formula  system  theory  remark  Arrhenius activation energy for desorption of the gaseous product at 250 °C [eV]  log10 of the pre-exponential factor for product desorption in s⁻¹ at 250 °C  250 °C desorption rate constant of the gaseous product, as log10(k/s⁻¹)
a-Si<sub>3</sub>N<sub>4</sub> slab terminated by NH<sub>2</sub> (4.3 nm⁻²) and NH (4.3 nm⁻²)  reaction N-H* + Hf(OtBu)4 → N-Hf(OtBu)3* + tBuOH (Hf(OtBu)4 = tetrakis(tert-butoxo)hafnium), lateral cell area 2.33 nm², under 10 Pa of gas  transition-state theory on r²SCAN+rVV10  not checked against measurements; its edge-sharing tetrahedra may be unusually reactive; one patch of a glass that a learned potential made; the slab has a lower form  0.58  18.4  12.9